zinc-blende boron phosphide, Ta interstitial (Ta_i), defects of charge +1 at 1×10²⁰ cm⁻³, 300 K, single-mode relaxation time approximation, no scattering by free electrons or holes
functional: r²SCAN + T-matrix and Boltzmann transport
remark: this method missed its lab check on dopants that give free carriers
phonon frequency (below which 50% of the heat is carried): 2.9 THz
phonon mean free path (below which 50% of the heat is carried): 66 nm

4H-SiC [P63mc], Cd on C's site, 4H polytype, hexagonal (h) C site, neutral, 2 unpaired electrons, 1e20 defects/cm³, 300 K, relaxation-time approximation
functional: r²SCAN + T-matrix and Boltzmann transport
remark: this method missed its lab check; leaves out scattering by the defect's spin or reorientation
phonon frequency (below which 50% of the heat is carried): 3.6 THz
phonon mean free path (below which 50% of the heat is carried): 220 nm

zinc-blende InP [F-43m], interstitial Na, charge +1, no free-carrier scattering, 1e20 defects/cm³, 300 K, relaxation-time approximation
functional: HSE06 (partly with r²SCAN force constants) + T-matrix and Boltzmann transport
remark: the same calculation in r2SCAN missed its lab check on dopants that give free carriers; the defect's scattering is probably a little low
phonon frequency (below which 50% of the heat is carried): 1.3 THz
phonon mean free path (below which 50% of the heat is carried): 730 nm

c-silicon, Al interstitial (Al_i), 1 × 10²⁰ cm⁻³ defects in the +2 charge state, 1 unpaired electron each, at 300 K in the relaxation time approximation, excluding scattering by free carriers
functional: HSE06 (partly with r²SCAN force constants) + T-matrix and Boltzmann transport
remark: the same calculation in r2SCAN missed its lab check on dopants that give free carriers; leaves out scattering by the defect's spin or reorientation
phonon frequency (below which 50% of the heat is carried): 1.7 THz
phonon mean free path (below which 50% of the heat is carried): 1500 nm

bixbyite indium oxide [Ia-3], C interstitial (C_i), defects of charge +4 at 1×10²⁰ cm⁻³, 300 K, single-mode relaxation time approximation, no scattering by free electrons or holes
functional: PBEsol (partly with r²SCAN force constants) + T-matrix and Boltzmann transport
remark: the same calculation in r2SCAN missed its lab check on dopants that give free carriers; the defect's scattering is probably a little low
phonon frequency (below which 50% of the heat is carried): 1.1 THz
phonon mean free path (below which 50% of the heat is carried): 170 nm

wurtzite BeO [P63mc], interstitial N, charge -1, no free-carrier scattering, 1e20 defects/cm³, 300 K, relaxation-time approximation
functional: HSE06 (partly with r²SCAN force constants) + T-matrix and Boltzmann transport
remark: the same calculation in r2SCAN missed its lab check on dopants that give free carriers; the defect's scattering is probably a little low
phonon frequency (below which 50% of the heat is carried): 8.8 THz
phonon mean free path (below which 50% of the heat is carried): 41 nm

ZnInGaO4 [R3m], B on In's site, ordered model, charge +3, 1 unpaired electron, B relaxed off the site, no free-carrier scattering, 1e20 defects/cm³, 300 K, relaxation-time approximation
functional: r²SCAN + T-matrix and Boltzmann transport
remark: this method missed its lab check on dopants that give free carriers; the defect's scattering is probably a little low; leaves out scattering by the defect's spin or reorientation; the real, disordered material conducts heat much less well
phonon frequency (below which 50% of the heat is carried): 1.3 THz
phonon mean free path (below which 50% of the heat is carried): 220 nm